When an O atom (bonded to 2 Si at 1.74 to 1.75 Å and 1 Al at 2.05 Å; 3.2 Å from the defect's centre; 0.1 Å into the amorphous Al2O3 from the interface) at an O vacancy (charge +2; 2.8 Å into the amorphous Al2O3 from the interface) in a stack of Al2O3 layer on the (001) surface of silicon is calculated with PBEsol ΔSCF on HSE06 geometries (remark: atoms' shifts narrowly missed their lab check; one small model of the interface; includes a wider rearrangement of the stack), the final-state (screening) part of the O 1s shift (relative to the same atom without the defect) is -0.09 eV.